First-principles data

rev-vdW-DF2 predicts that substitutional I at a lattice site 4.5 Å below the stepped Rh(211) surface (remark: this method missed its lab check on pure metals) has a substitution energy (I taken from gaseous HI minus ½ H2, Rh returned to solid Rh) of 2.35 eV.
scalar-relativistic r2SCAN gives an isolated pair of neutral Fe and W atoms (lowest electronic state found, spin-unrestricted) a net number of unpaired spins (1.4 Å apart) of 2, a net number of unpaired spins (1.5 Å apart) of 2 and a net number of unpaired spins (1.6 Å apart) of 2.
scalar-relativistic LDA gives an isolated neutral Cl–Os atom pair (lowest state found, head-on (180° c.m. scattering), c.m. energies) (remark: not checked against measurements; lacks spin-orbit coupling, which matters here) a distance of closest approach (at 1 eV) of 1.634 Å, a distance of closest approach (at 3 eV) of 1.582 Å, a distance of closest approach (at 10 eV) of 1.462 Å, a distance of closest approach (at 30 eV) of 1.283 Å and a distance of closest approach (at 100 eV) of 1.048 Å.
r2SCAN meta-GGA gives an In atom (bonded to 5 O; 3.95 Å from the defect) at an O vacancy (charge +2; the missing O was bonded to 1 In, 1 Ga and 1 Zn; nearest metals Zn at 2.2 Å, In at 2.2 Å, Ga at 2.3 Å, Zn at 3.3 Å and In at 3.4 Å) in a-InGaZnO (In:Ga:Zn = 4:2:3) (remark: not checked against measurements; a learned potential made the glass; without the cell's charged background, about 0.2 eV higher per unit of positive charge; with the core hole its sign may differ) an initial-state In 1s binding-energy shift (relative to its element's mean in the defect-free film) of 0.24 eV and an initial-state In 1s binding-energy shift (relative to the same atom without the defect) of 0.06 eV.
HSE06 on r2SCAN geometries predicts that an O atom (bonded to 4 Zn; 3.22 Å from the defect) at an O vacancy (charge +2; the missing O was bonded to 2 Ga and 1 Zn; nearest metals Ga at 1.8 Å, Zn at 2.0 Å, Ga at 2.7 Å, Zn at 3.0 Å and Zn at 3.5 Å) in amorphous In-Ga-Zn oxide (In:Ga:Zn = 1:3:6) (remark: such values missed their lab check; a learned potential made the glass; includes a lasting rearrangement of the glass) has a quadrupole coupling C_Q of ¹⁷O of 1.61 MHz.
optB88-vdW//rev-vdW-DF2 predicts that cleavage of fluorine from surface-bound SiF$_2$N(CH$_3$)$_2$, with SiFN(CH$_3$)$_2$ and F both staying adsorbed, on tetragonal WSi$_2$(112) terminated by silicon (remark: not checked against measurements) has a reaction energy (each species adsorbed separately) of 0.33 eV.
r2SCAN meta-GGA gives an O atom (bonded to 2 Ga and 1 Zn; 3.35 Å from the defect) at an O vacancy holding one H (charge +1; as H on metal; the missing O was bonded to 2 In and 1 Zn; nearest metals In at 2.0 Å, In at 2.1 Å, Zn at 2.2 Å, Zn at 3.1 Å and Ga at 3.2 Å) in underdense amorphous InGaZnO$_4$ of density 5.24 g/cm³ (remark: such values missed their lab check; a learned potential made the glass) a quadrupole coupling C_Q of ¹⁷O of 4.88 MHz and a field-gradient asymmetry η of 0.79.
transition-state theory on ωB97M-V//r2SCAN+rVV10 predicts that pyridine adsorbed on OH-terminated amorphous HfO$_2$ (6.7 OH nm⁻²) (supercell area of 1.19 nm²) (remark: not checked against measurements; one patch of a glass that a learned potential made) has a Arrhenius activation energy of molecular desorption (250 °C) of 1.34 eV, a log10 of the rate constant of molecular desorption in s⁻¹ (150 °C) of 1.0, a log10 of the rate constant of molecular desorption in s⁻¹ (250 °C) of 4.1, a log10 of the rate constant of molecular desorption in s⁻¹ (350 °C) of 6.2 and a log10 of the rate constant of molecular desorption in s⁻¹ (450 °C) of 7.6.
r2SCAN meta-GGA gives Ga2O3 (C2/m) (β-gallia-type structure, axes b < c < a, β = 104°, in biaxial tension in (100), equal strains in the plane, free along its normal) (remark: not checked against measurements; in r2SCAN an instability sets in before the peak) an ideal biaxial strength (first peak of the true stress) of 15.7 GPa, an engineering biaxial strain at the peak stress of 8.6 % and a ratio of the ideal strength to the biaxial modulus of 0.060.
rev-vdW-DF2 gives COH/RuAl(100) (Al-terminated) (remark: this method missed its lab check) a formation energy (against CH4(g), H2O(g) and H2(g)) of 2.61 eV.
transition-state theory on HSE06-D3(BJ)//r2SCAN+rVV10 predicts that tetrakis(ethylmethylamido)hafnium adsorbed on dried amorphous SiO$_2$ surface exposing strained Si sites (free OH density 1.4 nm⁻²) (supercell area of 1.45 nm²) (remark: not checked against measurements; one patch of a glass that a learned potential made; the slab has a lower form) has a Arrhenius activation energy of molecular desorption (250 °C) of 3.53 eV, a log10 of the rate constant of molecular desorption in s⁻¹ (150 °C) of -18.0, a log10 of the rate constant of molecular desorption in s⁻¹ (250 °C) of -10.0, a log10 of the rate constant of molecular desorption in s⁻¹ (350 °C) of -4.5 and a log10 of the rate constant of molecular desorption in s⁻¹ (450 °C) of -0.6.
B2GP-PLYP-D3(BJ)//ωB97X-D3(BJ) predicts that the gas-phase dissociative ionization e⁻ + AlMe(OMe) → Al(OMe) + CH3⁺ + 2 e⁻ (remark: not checked against measurements) has a thermochemical threshold energy at 0 K of 11.13 eV.
r2SCAN with HSE06 band edges + a hydrogenic model with r2SCAN's band mass gives the Li interstitial in bixbyite indium(III) oxide (Ia$\bar{3}$) (under the most favourable growth conditions for the dopant, Δμ_Li = -1.64 eV relative to the elemental phase) (remark: a lower state may be missing; not checked against measurements) a formation energy with Fermi level at valence band top (charge 0) of 0.45 eV.
RPBE//rev-vdW-DF2 predicts that the formation of SiI$_2$N(C(CH$_3$)(NCH(CH$_3$)$_2$))(CH(CH$_3$)$_2$)* and I* from SiI$_3$N(C(CH$_3$)(NCH(CH$_3$)$_2$))(CH(CH$_3$)$_2$)* on the NiSi$_2$(111) surface terminated by Si atoms (remark: the barrier may be too low, as DFT didn't follow the whole path) has an energy of the transition state relative to the gas-phase reactant of 1.52 eV.
rev-vdW-DF2 gives AlClF$_2$ on the Al/Co-terminated (110) surface of CoAl (remark: this method missed its lab check on binding energies) a harmonic free energy of adsorption at 10 Pa (200 °C) of -0.71 eV, a harmonic free energy of adsorption at 10 Pa (300 °C) of -0.45 eV and a harmonic free energy of adsorption at 10 Pa (400 °C) of -0.19 eV.
PBE0-D3(BJ)/SMD//B3LYP-D4 with 12 explicit outer waters gives the aqueous half-reaction [CrO3F2]²⁻ + H2O + 3 H⁺ + 3 e⁻ ⇌ [CrF2(OH)3(H2O)]²⁻ (remark: the method's mean absolute error on like measurements is 0.19 V) a standard reduction potential vs SHE of 1.53 V.
ωB97M-V/SMD//B3LYP-D4 with 12 explicit outer waters predicts that aqueous [Bi(H2O2)(OH)(H2O)4]²⁺ (pentagonal pyramidal, singlet, ligand bound by 1 OH, protonated at O and coordinated O; ligand, in any protonation state: peroxide) has a total intrinsic atomic orbital charge on the outer waters of 0.53 e.
DFT-LDA predicts that a 3-layer stack of MoSi2N4 in AbBcBbA CaAbAaC AbBcBbA stacking (sites labeled bottom to top, uppercase for anions and lowercase for cations) (remark: not checked against measurements) has a mean electrostatic potential at layer 2's atoms minus layer 1's (from the bottom) of -128.6 mV and a mean electrostatic potential at layer 3's atoms minus layer 2's (from the bottom) of 128.6 mV.
rev-vdW-DF2 gives cyclo[C(CH2CH3)CH2CH2CH2CH2] adsorbed on Ni/Si-terminated NiSi(010) (axes b < a < c) a shortest bond from adsorbate C to surface Si of 1.96 Å and a longest C-C bond length within the adsorbate of 1.57 Å.
r2SCAN+rVV10 predicts that a slab model of the orthorhombic Pca21 Hf$_{0.5}$Zr$_{0.5}$O$_2$ (100) surface (free-standing, 8 cation layers) (alternating hafnium and zirconium planes, polar c axis, lattice relaxed in the film plane, areas taken as cut, both faces bare and named by the polarization as cut) (remark: not checked against measurements; the film left that phase as it relaxed, and what it became depends on the search) has a spacing between cation layers 7 and 8 (counted from the polarization's positive face) of 2.461 Å.
r2SCAN+rVV10 on rev-vdW-DF2 geometries predicts that an ordered monolayer of the phosphonic acid C8H19O3P (R-PO(OH)2 → RPO3H* + H*, R = octyl, H* on a surface anion) on clean TiO$_2$ anatase (101) (remark: not checked against measurements; a small difference, which magnifies errors; at one density or more, protons moved, so the layer isn't quite the equation's product) has a reaction energy per added molecule (on going from 3.45 to 5.17 per nm², negative if favourable) of -2.1 eV.
r2SCAN+rVV10 predicts that a single C atom adsorbed on a suspended 2H-MoTe$_2$ monolayer (remark: the same atoms are lower as another defect; such values missed their lab check) has a transition level above valence band (0/-2) of 1.71 eV, a transition level below conduction band (0/-2) of -0.53 eV and a transition level relative to the vacuum level (0/-2) of -3.37 eV.
RPBE ΔSCF on r2SCAN+rVV10 geometries gives a C atom (bonded to H and 2 C) of intact adsorbed Pt(MeCp)Me3 on Ru(0001) with a quarter monolayer of atomic oxygen adsorbed at hcp hollows in a (2×2) arrangement (θ = 0.99 nm⁻²) (remark: not checked against measurements; partly dissociated, with a bond stretched by over 18%) a core-level C 1s binding-energy shift (relative to C bonded to H, 2 C and Pt in gaseous Pt(MeCp)Me3, 1.42, 1.43 and 2.33 Å from its heavy neighbours, after adding the adsorbate-free surface's work function) of -1.61 eV.
rev-vdW-DF2 predicts that CH$_3$CH$_2$CH$_3$(ads) → CH$_3$CHCH$_3$(ads) + H(ads) on Al-terminated Al$_3$Ti(110) (remark: not checked against measurements) has a reaction energy (each species adsorbed separately) of 0.55 eV.